Computed values

Compound, Symmetry, Case, Theory, Remark, Result
rutile SnO2, P42/mnm, "interstitial Li, charge +1, no free-carrier scattering, 1e20 defects/cm³", r2SCAN + T-matrix and Boltzmann transport, this method missed its lab check on dopants that give free carriers; the defect's scattering is probably a little low, mean phonon relaxation rate due to defect scattering at 1.5 THz 0.74 ns⁻¹; mean phonon relaxation rate due to defect scattering at 2 THz 3.0 ns⁻¹; mean phonon relaxation rate due to defect scattering at 3 THz 22 ns⁻¹; mean phonon relaxation rate due to defect scattering at 4 THz 29 ns⁻¹; mean phonon relaxation rate due to defect scattering at 6 THz 46 ns⁻¹; mean phonon relaxation rate due to defect scattering at 8 THz 63 ns⁻¹
the gas-phase ion-pair formation e⁻ + Ru(NMe2)3 → Ru(NMe2)2⁻ + NMe2⁺ (rearranged) + e⁻, -, -, PBE0-D3(BJ)//ωB97X-D3(BJ), not checked against measurements; a ground state's spin is unsure, thermochemical threshold E_th(0 K) 8.06 eV